Computed values

Zn4CdSSe4 in I-4m2 by GGA-PBEsol -> bulk elastic modulus 65 GPa
CaTeO4 in P2/c by GGA-PBEsol -> calculated widest band gap in the vicinity of the Fermi level 1.969 eV, calculated energy gap between occupied and unoccupied states 1.969 eV
Ru3Rh2CoAl6 intermetallic in Immm, (0 0 1) slab, d_slab = 18.8 Å by WC (remark: doubtful: it includes the strain energy of another functional's geometry) -> specific surface energy 2.55 J/m2
CaBSi in P-6m2, carbon atom occupying a boron lattice site (C_B), doped with 8.33% carbon by r²SCAN -> lattice parameter along the a axis 3.528 Å, c-axis lattice parameter 4.375 Å, average bond length at the dopant site (3 nearest neighbors) 1.980 Å, atomic volume change ΔΩ/Ω0 -0.961 %